Computed values

Q: What does r2SCAN+rVV10 give for NbAg3S4 (100) (No. 215)?
A: The surface energy is 0.44 J/m2.

Q: What does r2SCAN+rVV10 give for AlZnMgAgTe4 (No. 82)?
A: The formation energy is -0.58 eV/atom.

Q: What does r2SCAN give for a neutral Se vacancy in Mg11As4Se5 (I-4m2) (Se-rich)?
A: The formation energy is 4.59 eV.

Experiment gives OsSi (P213) a band gap of 0.34 eV (direct), a band gap of 0.34 eV (cubic) and a density of 13.71 g/cm³ (FeSi type).
Q: What does r2SCANh give for FeSi-type osmium monosilicide?
A: The calculated least direct gap is 1.15 eV, the calculated band gap with spin-orbit coupling is 0.75 eV, the density is 13.60 g/cm³ and the energy above competing phases is -28 meV/atom.